Computed values

r2SCAN+rVV10 gives a surface Ru atom (bonded to 6 Al and 4 Ru, and to Cl of the adsorbate; level with the adsorbate-free surface's top heavy atom; one of 2 alike) beside reacted InCl3 (split into ClIn (on Ru) and 2 × Cl (on Al and Ru)) on clean RuAl(110) surface (1.00 nm⁻² coverage) (remark: other products may be lower) a shortest bond length Ru-Al of 2.53 Å, a longest bond length Ru-Al of 2.65 Å, a shortest bond length Ru-Ru of 2.89 Å, a longest bond length Ru-Ru of 3.09 Å and a bond length Ru-Cl (to the adsorbate) of 2.49 Å.